At the transition-state theory on ωB97M-V//r2SCAN+rVV10 level, the reaction SiMe3(NMe2) → SiMe3* + NMe2* (opening one of the surface's Si-O bonds; SiMe3(NMe2) = (dimethylamino)trimethylsilane) on amorphous SiO2 with 4.1 Si-CH3 per nm² (1.45 nm² cell, gas at 10 Pa) (remark: r2SCAN+rVV10 missed its lab check on sticking probabilities; a higher saddle may lie on the way; an unconfirmed saddle; may include the release of crowding strain; one patch of a glass that a learned potential made; the slab may have a lower form; with estimated vibrations) shows a Arrhenius activation energy of the reaction from the adsorbed state (250 °C) of 1.49 eV, a log10 of the rate constant of the reaction from the adsorbed state in s⁻¹ (250 °C) of -3.4, a log10 of the reverse rate constant in s⁻¹ (250 °C) of 12.2 and a log10 of the forward rate per site in s⁻¹, ignoring the reverse reaction (250 °C) of -10.7.
At the transition-state theory on HSE06-D3(BJ)//r2SCAN+rVV10 level, the reaction N-H* + Hf(NMe2)4 → N-Hf(NMe2)3* + HNMe2 (Hf(NMe2)4 = tetrakis(dimethylamido)hafnium) at a full inhibitor layer of benzotriazole (bound by benzotriazole + NH2* → C6H4N3* + NH3; 3.4 per nm²), less one molecule per cell, on amorphous Si3N4 with 4.3 NH2 and 4.3 NH per nm² (1.16 nm² cell, gas at 10 Pa) (remark: not checked against measurements; its edge-sharing tetrahedra may be unusually reactive; one patch of a glass that a learned potential made; the slab has a lower form; with estimated vibrations) shows a Arrhenius activation energy of the reaction from the adsorbed state (250 °C) of 1.63 eV, a log10 of the rate constant of the reaction from the adsorbed state in s⁻¹ (250 °C) of -7.2, a log10 of the reverse rate constant in s⁻¹ (250 °C) of 11.3 and a log10 of the reaction probability per collision (250 °C) of -16.8.
According to transition-state theory on rev-vdW-DF2//r2SCAN+rVV10, the reaction HfCp2Me2 → C12H15Hf* + H* (by C-H scission; HfCp2Me2 = bis(cyclopentadienyl)dimethylhafnium) at a full inhibitor layer of pyridine (bound by pyridine → pyridine*; 2.5 per nm²), less one molecule per cell, on bare (0001) face of ruthenium (supercell area 1.57 nm², p_gas = 10 Pa) (remark: not checked against measurements; with estimated vibrations) has a Arrhenius activation energy of the reaction from the adsorbed state (250 °C) of 0.47 eV, a log10 of the rate constant of the reaction from the adsorbed state in s⁻¹ (250 °C) of 8.6, a log10 of the reverse rate constant in s⁻¹ (250 °C) of 3.7 and a log10 of the reaction probability per collision (250 °C) of 0.0.
According to transition-state theory on rev-vdW-DF2//r2SCAN+rVV10, the reaction O-H* + MoCl5 → O-MoCl4* + HCl at a full inhibitor layer of HCOOH (bound by HCOOH + OH* → CHO2* + H2O; 4.5 per nm²) on amorphous Al2O3 with 7.2 OH per nm² (1.11 nm² cell, gas at 10 Pa) (remark: not checked against measurements; an unconfirmed saddle; one patch of a glass that a learned potential made; other bonds change too; the slab has a lower form; with estimated vibrations) has a Arrhenius activation energy of the reaction from the adsorbed state (400 °C) of 2.27 eV, a log10 of the rate constant of the reaction from the adsorbed state in s⁻¹ (400 °C) of -3.8, a log10 of the reverse rate constant in s⁻¹ (400 °C) of 7.0 and a log10 of the reaction probability per collision (400 °C) of -13.6.
At the transition-state theory on rev-vdW-DF2//r2SCAN+rVV10 level, the reaction Ru(tmm)(CO)3 → C7H5O3Ru* + H* (by C-H scission; Ru(tmm)(CO)3 = tricarbonyl(trimethylenemethane)ruthenium) at a full inhibitor layer of aniline (bound by aniline → C6H6N* + ½ H2; 2.0 per nm²) on bare (110) face of tungsten (supercell area 1.48 nm², p_gas = 10 Pa) (remark: not checked against measurements; with estimated vibrations) shows a Arrhenius activation energy of the reaction from the adsorbed state (250 °C) of 3.55 eV, a log10 of the rate constant of the reaction from the adsorbed state in s⁻¹ (250 °C) of -21.1 and a log10 of the reaction probability per collision (250 °C) of 0.0.